SrOs2O6 in P-31m by DFT-r2SCAN -> volume per atom 14 Å3/atom